First-principles data

formula, case, method, remark, ferroelectric modulation of the electron barrier height (polarisation away from minus towards the electrode) [eV]
"capacitor at V = 0 (film: wurtzite Al0.67Sc0.33N (0001), both electrodes: IrAl (001) with Al termination)", "8-cation-plane alloy film, zigzag-chain minority-cation order, CsCl-type IrAl strained to match, abrupt contacts, single-domain state", TASK on r2SCAN+rVV10 geometries, the same calculation in r2SCAN+rVV10 missed its lab check; the electrode is strained by up to 5.7%; includes any change in the interface's bonding, -1.39
short-circuited TiN(111)/Pca2_1-Hf0.5Zr0.5O2(001)/TiN(111) heterostructure with each electrode terminated by its Ti plane, "8 cation planes thick, ordered alloy, rock-salt TiN strained to fit the film, abrupt single-domain model, polarization counted from cubic fluorite, with 1/6 O added for each outermost cation at its top interface, at the bottom electrode", spin-polarized r2SCAN+rVV10 on geometries relaxed without spin, the same calculation in r2SCAN+rVV10 missed its lab check; sensitive to spin; includes any change in the interface's bonding, 0.31
ferroelectric Pca2_1 HfO2(001) film sandwiched between Al(111) electrodes under short-circuit conditions, "single-domain film of 8 cation layers, sharp interfaces, fcc Al electrodes strained to the film lattice, P relative to cubic fluorite", PBEsol with a finer k-mesh on r2SCAN+rVV10 geometries, the same calculation in r2SCAN+rVV10 missed its lab check; the electrode is strained by up to 7.3%; includes any change in the interface's bonding, -0.04
polar orthorhombic ZrO2(111) thin film (space group Pca2_1) with nitrogen-terminated VN(111) top and bottom electrodes shorted together, "tFE = 6 cation layers, B1-VN strained to the FE lattice, abrupt monodomain model, P vs. cubic fluorite", PBEsol with a finer k-mesh on r2SCAN+rVV10 geometries, the same calculation in r2SCAN+rVV10 missed its lab check; the electrode is strained by up to 6.5%; an electrode reconstructed; includes any change in the interface's bonding, -0.33
wurtzite GaN(0001) thin film sandwiched between NiAl(110) electrodes under short-circuit conditions, "8 cation layers thick, CsCl-type NiAl strained to match the film, abrupt interfaces, single domain", PBEsol with a finer k-mesh on r2SCAN+rVV10 geometries, "the same calculation in r2SCAN+rVV10 missed its lab check; a band edge is near the Fermi level in r2SCAN+rVV10, so carriers may spill into the film; includes any change in the interface's bonding", -0.72
ferroelectric Pca2_1 Hf0.5Zr0.5O2(111) film sandwiched between Ru(0001) electrodes under short-circuit conditions, "6 cation planes thick, ordered alloy, hcp Ru strained to fit the film, abrupt single-domain model, polarization counted from cubic fluorite, with 1 O added for each outermost cation at its top interface, at the bottom electrode", RPBE on r2SCAN+rVV10 geometries, the same calculation in r2SCAN+rVV10 missed its lab check; includes any change in the interface's bonding, -0.15
short-circuited MoN(0001)/Pca2_1-HfO2(111)/MoN(0001) heterostructure with each electrode terminated by its Mo plane, "monodomain ferroelectric 6 cation layers thick, NiAs-phase MoN strained to be commensurate with it, sharp interfaces, zero of polarization at cubic fluorite", RPBE on r2SCAN+rVV10 geometries, the same calculation in r2SCAN+rVV10 missed its lab check; the electrode is strained by up to 5.9%; includes any change in the interface's bonding, 0.10
a shorted capacitor of polar (Pca21) Hf0.5Zr0.5O2 (001) between W(110) electrodes, "8 cation planes thick, ordered alloy, bcc W strained to fit the film, abrupt single-domain model, polarization counted from cubic fluorite, with 1 O removed for each outermost cation at its top interface, at the bottom electrode", RPBE on r2SCAN+rVV10 geometries, the same calculation in r2SCAN+rVV10 missed its lab check; includes any change in the interface's bonding, -0.50